Computed values

formula & symmetry & system & theory & remark & result \\
\hline
cyclo[CCHCHCHCH] adsorbed on Si-terminated ZrSi2(021) (axes c < a < b) & - & - & optB88-vdW//rev-vdW-DF2 & the same calculation in rev-vdW-DF2 missed its lab check & ΔE$_{form}$ (ref. CH$_4$(g) and H$_2$(g)) 5.01 eV \\
free-standing (100) slab of cubic (Fm-3m) HfO$_2$ with 8 cation layers & - & clean slab with symmetry constraints & r2SCAN+rVV10 & this method missed its lab check; keeps its phase only while its symmetry is held & Δd_1,2/d$_{bulk}$ (cation layers counted from the surface, average of both surfaces) -2.7 %; Δd_2,3/d$_{bulk}$ (cation layers counted from the surface, average of both surfaces) 0.8 %; Δd_3,4/d$_{bulk}$ (cation layers counted from the surface, average of both surfaces) -0.2 %; Δd_4,5/d$_{bulk}$ (cation layers counted from the surface, average of both surfaces) 0.0 % \\
L1₁-ordered PtCu & - & - & LAK & not checked against measurements & ρλ along the a axis at constant λ 6.71 ×10⁻¹⁶ Ω m²; ρ₀λ product along c (constant mean free path approximation) 15.6 ×10⁻¹⁶ Ω m²; ρλ averaged over directions at constant λ 8.29 ×10⁻¹⁶ Ω m² \\
the gas-phase ligand exchange MoOCl4 + Al(CH3)3 → MoO(CH3)Cl3 + Al(CH3)2Cl & - & - & transition-state theory with Eckart tunneling on ωB97M-V//ωB97X-D3(BJ) & not checked against measurements; overstated, as the saddle lies below the reactants & log10 of the per-collision reaction probability at 100 °C in the high-pressure limit -1.2; log10 of the per-collision reaction probability at 200 °C in the high-pressure limit -2.3; log10 of the per-collision reaction probability at 300 °C in the high-pressure limit -2.9; log10 of the per-collision reaction probability at 400 °C in the high-pressure limit -3.3 \\
dissociative electron ionisation of an isolated AsI$_3$ molecule giving neutral AsI$_2$, I⁺ and 2 outgoing electrons & - & - & ωB97M-V//ωB97X-D3(BJ) & not checked against measurements & 0 K thermochemical threshold energy 12.08 eV \\
4H-SiC & P63mc & Cl on C's site next to a vacancy of Si, 4H polytype, charge +1, spin 1, on the hexagonal site of Si and the quasi-cubic site of C, about Cs symmetry & HSE06 & - & integrated spin density summed over all C sites 1.88 electrons; integrated spin density summed over all Cl sites 0.02 electrons; integrated spin density summed over all Si sites 0.10 electrons \\
P21/c monoclinic phase of HfO$_2$ with La dopants on 3.12% of cation sites and Ta co-dopants on 3.12% & - & no applied stress, one SQS realization with cell contents Hf$_{30}$LaTaO$_{64}$ & r2SCAN+rVV10 & - & average Z*$_{Born}$(La) 4.30 e; average Z*$_{Born}$(Hf) 5.15 e; average Z*$_{Born}$(Ta) 6.19 e; average Z*$_{Born}$(O) -2.58 e \\
alpha-Al$_2$O$_3$ & R$\bar{3}$c & N$_{\mathrm{O}}$ center, C1 geometry, q = +2 & r2SCAN & - & bond length r(N–O) in the defect centre 1.481 Å; total spin magnetic moment 1 μ_B \\
Rh/Ru/Rh trilayer of fcc Rh(111) and hcp Ru(0001), the Ru being 4 atomic planes thick & - & listed from the bottom up, strained by up to 0.4%, close-packed rows parallel, the two leads twinned & r2SCAN + Landauer transport & this method missed its lab check on sharp joins of pure metals; an idealized interface; it has moments that may be an artifact & resistance-area product 0.483 fΩ m²; average reflection probability R 51.6 %; Landauer conductance divided by cross-sectional area 1.069 ×10¹⁵ S/m² \\
P21/c monoclinic phase of ZrO$_2$ with Sc dopants on 6.25% of cation sites and Nb co-dopants on 6.25% & - & no applied stress, one SQS realization with cell contents Zr$_{28}$Sc$_2$Nb$_2$O$_{64}$ & r2SCAN+rVV10 & - & mass density ρ 5.760 g/cc; effective polar phonon frequency 346 cm^-1 \\
the reaction Mo((CH3)3CN)2(N(CH3)2)2* → Mo((CH3)3CN)2(CH3NCH2)(N(CH3)2)* + H* on Si-terminated hexagonal MoSi2(10-11) & - & - & optB88-vdW//rev-vdW-DF2 & the same calculation in rev-vdW-DF2 missed its lab check; further bonds break past the saddle & activation energy from the adsorbed reactant 1.19 eV; TS energy vs. gas-phase reactant -1.22 eV \\
second transition state in the aqueous cleavage of the Ge-O bond of Ge(GeH3)3-OH (a cluster model of germanium) by H2O2 (keeping its O-O bond) & - & 3 further explicit waters, etchant at 1 mol/L, associative path; at this point: Ge-O breaks and 2 H transfers & ωB97M-V/SMD//B3LYP-D4 & - & Wiberg bond order between the central Ge and the leaving O 0.44; central Ge atomic charge (IAO) 0.45 e; IAO charge on the leaving O -0.89 e \\
gaseous MoSCl⁻ & - & quintet, anion of: chlorosulfidomolybdenum & ωB97X-D3(BJ) & - & internuclear separation R(Mo–S) 2.179 Å; internuclear separation R(Mo–Cl) 2.392 Å; angle between the Mo–Cl and Mo–S bonds 138 ° \\
Ru & P63/mmc & Al-C pair (Al on Ru's site and interstitial C), 96-site supercell & r2SCAN & - & distance between the aluminum and carbon atoms in the most energetically favorable arrangement found 3.33 Å \\
Si(100)-2×1 with the dangling bond of every dimer atom saturated by one F & - & etch step (*Si)2(*SiF)SnF + HF(g) → (*Si)(*SiF)SnF2 + *SiH (HF breaking the Sn-Si back bond; Sn in place of the reacting Si atom), cell area 1.18 nm² & HSE06-D3(BJ)//r2SCAN+rVV10 & r2SCAN+rVV10 missed its lab check on barriers & E(TS) − E(adsorbed reactants) 1.80 eV; transition-state energy relative to the separated reactants 1.26 eV; activation energy of the reverse reaction 0.93 eV \\
bare (111)-oriented copper surface & - & I atom (bonded to C, and to 2 Cu of the surface) of intact adsorbed CH3I, surface coverage 1.14 nm⁻² & PBEsol ΔSCF on r2SCAN+rVV10 geometries & its lab check passed, but had no case like this & I 3d5/2 core-electron binding energy (CEBE) from E$_F$ on a scale anchored to one measured line 620.51 eV \\
reaction CoCp2(g) + 2 Al(CH3)2Cl(g) + 6 H2(g) → CoAl(s) + Al(CH3)Cl2(g) + 2 CH3CHCH2(g) + 2 C2H4(g) + CH3(g) + 2 CH4(g) & - & - & RPBE//rev-vdW-DF2 & this method missed its lab check, putting depositions too far uphill & ΔE$_{elec}$ of reaction -3.32 eV; reaction Gibbs energy at 200 °C with all gaseous species at partial pressures of 1 bar -2.21 eV; reaction Gibbs energy at 300 °C with all gaseous species at partial pressures of 1 bar -2.16 eV; reaction Gibbs energy at 400 °C with all gaseous species at partial pressures of 1 bar -2.09 eV \\
gas-phase dissociation BHF2⁺ (much stretched) → BHF + F⁺ & - & - & ωB97M-V//ωB97X-D3(BJ) & not checked against measurements; DFT may falsely share the charge between the ion's pieces & fragmentation energy at 0 K 11.94 eV \\
single Sb atom on free-standing monolayer 1H-MoSe$_2$ with a single Mo vacancy & - & in its most strongly bound position & r2SCAN+rVV10 & - & distance from the sheet's mid-plane 0.00 Å; Bader effective charge of Sb, positive for electron loss 1.16 e; Hirshfeld magnetic moment of Sb 0.01 μ_B; net spin moment 1 μ_B; shortest antimony–selenium distance 2.65 Å \\
Os & P6$_3$/mmc & freestanding 0.64-nm-diameter nanowire oriented along the [0001] direction, temperature 300 K, axial current flow, 10 atoms in the 1D unit cell & PBEsol + non-self-consistent spin-orbit coupling on rescaled r2SCAN geometries & not checked against measurements; functionals differ widely on its moments; run without spin, though it may be magnetic & ballistic conductance at E − E$_F$ = -0.2 eV 4.75 G₀; ballistic conductance at E − E$_F$ = -0.1 eV 5.74 G₀; ballistic conductance at E − E$_F$ = +0.1 eV 4.88 G₀; ballistic conductance at E − E$_F$ = +0.2 eV 4.83 G₀ \\
La-doped monoclinic HfO$_2$ (P21/c) with La on 6.25% of cation sites and charge-compensating vacancies on 1.56% of O sites & - & polar-phase (111) in-plane lattice, ε$_∥$ = +2%, this phase in its lowest-energy epitaxial orientation, single quasirandom Hf$_{30}$La$_2$O$_{63}$ supercell & LDA & not checked against measurements & min(a$_{pc}$, b$_{pc}$, c$_{pc}$) 4.925 Å; intermediate pseudocubic lattice constant 5.080 Å; longest pseudocubic lattice parameter 5.283 Å \\
one Mo atom adsorbed on two Cu monolayers grown pseudomorphically on Co(0001) & - & - & r2SCAN+rVV10 & this method missed its lab check on metal adatoms; the added element's arrangement is assumed & E$_{ad}$, free-atom reference (negative for exothermic adsorption) -2.579 eV \\
gaseous Al(acac)2 & - & name: bis(acetylacetonato)aluminium & ωB97M-V//ωB97X-D3(BJ) & a ground state's spin is unsure; spin-contaminated & C 2p AO contribution to the excess-electron MO (optimized anion) 67 %; O 2p AO contribution to the excess-electron MO (optimized anion) 20 %; H 1s AO contribution to the excess-electron MO (optimized anion) 9 %; excess-electron MO fraction outside the free atoms' occupied AO shells (optimized anion) 4 %; root-mean-square (RMS) radius of the orbital occupied by the extra electron in the geometry-optimized anion 2.0 Å \\
initially clean amorphous InGaZnO$_4$ with 3.4 adsorbed H atoms per nm² & - & 1.16 nm² supercell & r2SCAN+rVV10 & a rebuilt layer, which a real surface needn't reach; from a provisional projection; one patch of a glass that a learned potential made & mean ICOHP of the intact back bonds to Ga, In before the modification (surface O bonded to 1 H of the added atoms) -6.58 eV; mean ICOHP of the intact back bonds to Ga, In after the modification (surface O bonded to 1 H of the added atoms) -4.72 eV \\
the gas-phase reaction CH2CCO → CH2C + CO & - & - & a collision-limit estimate on CCSD(T)//PBE0-D3(BJ) with Lindemann falloff & not checked against measurements & log10 of the upper-bound rate coefficient in s⁻¹ (300 °C, 100 Pa N$_2$ buffer gas) -1.9 \\
H-covered 2×2 AlN(0001) with adsorbed N adatoms & - & reaction Al(CH3)3(g) + H* → Al(CH3)2* + CH4(g) (exchange with a surface group; the molecule's C atom bonds to the surface group's H atom, and the rest of the molecule stays on the surface) at a surface N adatom, 1.00 nm² supercell & transition-state theory on ωB97M-V//r2SCAN+rVV10 & not checked against measurements & log₁₀ of the rate of crossing the barrier from the gas, per free site, in s⁻¹, at p = 1 Torr and T = 1100 °C 0.6; log₁₀ of the rate of crossing the barrier from the gas, per free site, in s⁻¹, at p = 1 Torr and T = 1350 °C 0.5; log₁₀ of the rate of crossing the barrier from the gas, per free site, in s⁻¹, at p = 1 Torr and T = 1600 °C 0.5; log10[k(1100 °C)/s⁻¹], starting from an intermediate 7.0; log10[k(1350 °C)/s⁻¹], starting from an intermediate 7.9; log10[k(1600 °C)/s⁻¹], starting from an intermediate 8.6 \\
H-atom loss on electron ionization of gaseous CH$_2$ClI (products: CHClI⁺ + H + 2 e⁻) & - & - & ωB97M-V//ωB97X-D3(BJ) & - & 0 K thermochemical threshold energy 12.06 eV \\
Si$_{0.5}$Ge$_{0.5}$(100)-(2×1) with its dimer atoms each bearing one Cl & - & etch step (*Ge)2GeCl2 + HCl(g) → (*Ge)GeCl3 + *GeH (HCl breaking the Ge-Ge back bond; once the site has reacted with 1 Cl2), at a site where one Ge atom starts bonded to Cl at 2.14, Cl at 2.25, Ge at 2.43, Ge at 2.53 Å, 1.22 nm² cell & rev-vdW-DF2//r2SCAN+rVV10 & not checked against measurements; includes the strain of a crowded layer; one random arrangement of the alloy & E$_{ads}$ of the reactant prior to reaction (more negative = stronger binding) -0.30 eV; energy of reaction, separated reactants to product -0.55 eV \\
the reaction (EtCp)* + O* → cyclo[C(CHCH3)CHCHCHCH]* + OH* on Rh(211) & - & - & harmonic transition-state theory on optB88-vdW//rev-vdW-DF2 & the same calculation in rev-vdW-DF2 missed its lab check on barriers & log10 k$_{fwd}$ (s⁻¹ per site, unit coverages) at 200 °C 1.8; log10 k$_{fwd}$ (s⁻¹ per site, unit coverages) at 300 °C 3.6; log10 k$_{fwd}$ (s⁻¹ per site, unit coverages) at 400 °C 5.0; base-10 logarithm of the per-site reverse rate constant in s⁻¹ at 300 °C and unit coverages -0.4 \\
OH on clean InP(110) & - & not dissociated, surface concentration 0.68E14 cm-2 & rev-vdW-DF2//r2SCAN+rVV10 & the same calculation in r2SCAN+rVV10 missed its lab check & E$_{ad}$ (negative values indicate attraction to the surface) -2.31 eV \\
Q³ α-cristobalite SiO$_2$(101) surface (4.9 SiOH nm⁻²) & - & band of the antisymmetric N-H stretch of NH2 bonded to Hf and N (one mode per cell) at the reacting site after the step O-HfCl3* + N2H4 → O-HfCl2(NHNH2)* + HCl (earlier: HfCl4 binds at O-H and loses Cl as HCl), 1.6 nm² surface cell & r2SCAN+rVV10 & the product may have lower forms & bond length averaged over the stretching bonds 1.015 Å; Cartesian IFC between the bonded atoms in the bond direction 40.3 eV/Å² \\
HfF4(100) & - & top Hf atom (originally bonded to 6 F) carrying 2 CH3 (the surface has 2 F fewer), 1.52 nm² cell & r2SCAN+rVV10 & - & atoms-in-molecules (AIM) Bader charge of Hf 2.65 e; total Bader charge on the ligands -1.04 e; Δz(Hf), outward positive 0.15 Å; smallest bond length linking the hafnium atom to the surface 2.14 Å; residual coordination number of the Hf atom to the surface 5 \\